{"compound": "N", "space_group": "P42/mnm", "system": "(001) surface", "method": "r2SCAN+rVV10", "E_surf [J/m^2]": 0.05}
{"compound": "Ca3AlSb3", "space_group": "Pnma", "method": "HSE06", "calculated energy band gap [eV]": 0.75, "lab value": "band gap = 0.65 eV"}
{"compound": "Sc2InN", "space_group": "P63/mmc", "method": "rev-vdW-DF2", "density [g/cc]": 5.34, "energy relative to competing phases [meV per atom]": 29, "DOS at E_F [per eV per atom]": 0.59}
{"compound": "NdPa2O6", "space_group": "P-3m1", "system": "(0001) surface", "method": "r2SCAN+rVV10", "workfunction [eV]": 2.52}
{"compound": "Al7 Cu2 Y3 (01-18) surface", "space_group": "R-3m", "method": "r²SCAN", "E_surf [J/m^2]": 1.51}
{"compound": "Sc3 Th5", "space_group": "Cmmm", "method": "r²SCAN", "elastic shear modulus [GPa]": 31, "Young's modulus [GPa]": 78}
{"compound": "Ca1 Ge1 Pt1", "space_group": "Pnma", "method": "the bands' velocities (r2SCAN, with PBEsol's spin-orbit correction)", "r2SCAN plasma energy including any spin-orbit correction [eV]": 3.80}
{"compound": "S2 Sb1 Sc3", "space_group": "C2/c", "method": "r²SCAN", "superconducting gap variation over the Fermi surface (r2SCAN) [%]": 51, "clean-limit coherence length (r2SCAN) [nm]": 220, "intrinsic London penetration depth calculated with r²SCAN [nm]": 68, "λ⟨ω²⟩ (r2SCAN) [meV²]": 211, "logarithmic average phonon frequency ω_log in r2SCAN [meV]": 16.7}
{"compound": "Fe13 Si3", "space_group": "Pm-3m", "method": "r²SCAN", "density [g/cc]": 7.43, "energy relative to competing phases [meV per atom]": 17, "cohesive energy E_c [eV per atom]": 4.82, "DOS at E_F [per eV per atom]": 0.72}
{"compound": "Ti1 V4 W1", "space_group": "F-43m", "method": "Ziman's formula (on r2SCAN's electron-phonon coupling, with PBEsol's spin-orbit correction)", "r2SCAN phonon-limited temperature coefficient of resistivity α at room temperature with any correction for spin-orbit coupling [% per K]": 0.375}
{"compound": "Ag2 S2 Se2 Si1 Zn1", "space_group": "C2", "method": "r²SCAN", "lattice thermal conductivity along the most conductive direction at room temperature (BTE, r2SCAN) [W/m·K]": 0.76}
{"compound": "Ag1 Cu7", "space_group": "Pmmm", "method": "r²SCAN", "formation energy per atom [eV per atom]": 0.05}